Computed values

Within r2SCAN+rVV10, a vacuum-separated HfO2 (001) slab containing 6 cation planes and constructed from the non-centrosymmetric orthorhombic structure (space group Pca2_1) (polar axis c, 1×2 cell, with 2 × (OH⁻ added on the positive face and H⁺ added on the negative face), doped with 1 N for O and 1 F for O per 52 Å² cell, dopants in the middle layers) (remark: not checked against measurements) is found to have a shortest distance from F to N of 3.28 Å and a mean change in the bond vectors far from the dopants of 0.03 Å.